According to DD-PBE0 on HSE06 geometries, the nitrogen self-interstitial in boron nitride (space group F4̄3m) (charge 0, spin 1/2, about D2 symmetry, nucleus: B with 4 N at 1.56 to 1.58 Å, 2.87 Å from the atom with the most spin, mean of 4 alike) has an isotropic ¹¹B hyperfine coupling a of -0.36 MHz, an axial ¹¹B hyperfine coupling b (A∥ = a + 2b) of 0.71 MHz, a quadrupole coupling eQVzz/h of ¹¹B of -0.14 MHz and a net spin on the atom (in its Voronoi cell) of 0.000 electrons.